r²SCAN gives TaCr2 (Fd-3m) a cell length a of 6.882 angstrom. Measurements on it find a = 6.979 Å (C15).
r²SCAN gives rhombohedral Al3B2As5 (R3m) a cell length a of 3.766 angstrom and a lattice parameter c of 47.05 angstrom.
r²SCAN gives Sc5Ir3 (P63/mcm) a cell length a of 7.876 angstrom and a lattice parameter c of 5.680 angstrom.
r²SCAN gives substitutional Cu on the Cd site (Cu(Cd)) (site 2 of 6) in orthorhombic ordered CdS0.875Se0.125 (Pmm2) (site fraction 1/16) a cell length a of 4.145 angstrom, a b lattice parameter of 8.294 angstrom, a lattice parameter c of 11.74 angstrom, a ⟨dNN⟩ (dopant site, 4-fold coordination) of 2.320 angstrom and a ΔV_atom/V_atom of -2.232 %.
r²SCAN predicts that substitutional vanadium on the Mo site in cubic Zr2MoCu (Fm-3m) (site fraction 1/8) has a cell length a of 6.601 angstrom, a ⟨dNN⟩ (dopant site, 8-fold coordination) of 2.904 angstrom and a ΔV_atom/V_atom of 0.226 %.
GGA-PBEsol gives CeTe2 (P4/nmm) a cell length a of 4.443 angstrom and a lattice parameter c of 8.871 angstrom. In experiments on it, a = 4.52, c = 9.12 Å (Cu2Sb type).
r²SCAN gives substitutional Zn on the In site (Zn(In)) (next to 3 S and 3 Se) in monoclinic In4Se3S2 (C2/m) (site fraction 1/12) a cell length a of 13.35 angstrom, a b lattice parameter of 3.938 angstrom, a lattice parameter c of 9.785 angstrom, a ⟨dNN⟩ (dopant site, 6-fold coordination) of 2.758 angstrom and a ΔV_atom/V_atom of -1.589 %.
r²SCAN gives substitutional vanadium on the Nb site in orthorhombic NbPdSi (Pnma) (with 25% vanadium) a cell length a of 6.422 angstrom, a b lattice parameter of 3.717 angstrom, a lattice parameter c of 7.425 angstrom, a ⟨dNN⟩ (dopant site, 13-fold coordination) of 2.854 angstrom and a ΔV_atom/V_atom of -1.933 %.
r²SCAN gives rhombohedral Sc8P3Te3S (R-3m) a cell length a of 7.682 angstrom and a lattice parameter c of 19.74 angstrom.
r²SCAN gives substitutional Si on the Sb site (Si(Sb)) (site 1 of 4) in monoclinic In3AlAs2Sb2 (Cm) (site fraction 1/8) a cell length a of 28.83 angstrom, a b lattice parameter of 4.351 angstrom, a lattice parameter c of 7.621 angstrom, a ⟨dNN⟩ (dopant site, 4-fold coordination) of 2.561 angstrom and a ΔV_atom/V_atom of -1.641 %.
GGA-PBEsol gives substitutional K on the Sr site (K(Sr)) in monoclinic SrBiAs (C2/c) (site fraction 1/10) a cell length a of 4.527 angstrom, a b lattice parameter of 18.26 angstrom, a lattice parameter c of 4.282 angstrom, a ⟨dNN⟩ (dopant site, 10-fold coordination) of 3.467 angstrom and a ΔV_atom/V_atom of 0.597 %.
r²SCAN gives substitutional La on the Sc site (La(Sc)) (13-fold site) in tetragonal Sc5P4O (I4) (site fraction 1/15) a cell length a of 8.342 angstrom, a lattice parameter c of 5.260 angstrom, a ⟨dNN⟩ at the dopant site of 2.490 angstrom and a ΔV_atom/V_atom of 4.238 %.